compound & symmetry & case & theory & remark & result & expt. \\
\hline
PtNiSi$_{2}$(010) surface & Pmc2$_{1}$ & slab thickness = 5.8 Å & GGA-PBEsol & - & work function φ 4.82 eV & - \\
FeSi-type CoSi & - & neutral silicon-on-cobalt antisite defect, Co-rich environment, 32 atoms per supercell & GGA-PBE & - & formation energy 4.82 eV & - \\
ZnTe & - & aluminum atom occupying a zinc lattice site, 1 of 16 replaced & r²SCAN & - & theoretical max. energy gap near E$_{F}$ 1.719 eV; theoretical E$_{LUMO}$ − E$_{HOMO}$ 0.000 eV & undoped ZnTe (sphalerite, F-43m): band gap 2.25 eV (at Γ) \\
trigonal Te & P3$_{1}$21 & iodine substitutional, 1 of 27 replaced & PBE+D3(BJ) & - & lattice constant a 4.253 Å; unit-cell parameter c 6.103 Å; mean distance between the dopant and its 2 nearest neighbours 3.146 Å; change in cell volume per atom -0.622 % & - \\
CuPt-ordered InAlP$_{2}$(11$\bar{2}$0) surface & R3m & slab thickness = 4.0 Å & GGA-PBEsol & - & surface energy per unit area 0.65 J/m^2 & - \\
CaCuP(11$\bar{2}$0) surface & P6$_{3}$/mmc & slab thickness = 8.1 Å & GGA-PBE & - & electron affinity χ 2.95 eV & - \\
LiAlS$_{2}$ & P3m1 & neutral lithium self-interstitial, periodic cell with 36 atoms & GGA-PBEsol & - & max. displacement of host atoms 0.154 Å & - \\
CuSn$_{3}$O$_{4}$ & I4mm & freestanding sheet, 1 monolayer & DFT-LDA & - & formation energy -1.16 eV/atom & - \\
Zr$_{3}$Ta$_{2}$C$_{5}$ & C2/m & sodium atom occupying a zirconium lattice site (site 2 of 2), 1 of 9 replaced & PET-MAD-S 1.6 (machine-learned potential) & - & substitution energy 4.68 eV & - \\
rutile TiO$_{2}$(100) surface & P4$_{2}$/mnm & slab thickness = 9.2 Å & r²SCAN & doubtful: it includes the strain energy of another functional's geometry & surface energy per unit area 0.96 J/m^2 & TiO2 (rutile, P42/mnm): mean surface energy 2.2 J/m² (surface enthalpy) \\
Sn2Ge6TeSSe6 & Cm & - & optB86b-vdW & - & average electron effective mass 0.29 m0 & - \\
InGa$_{7}$Se$_{8}$ & P3m1 & neutral indium-on-gallium antisite defect (site 7 of 7), 48-atom cell, chemical potentials of the pure elements & DFT-LDA & doubtful: it includes the strain energy of another functional's geometry & formation energy 0.14 eV & - \\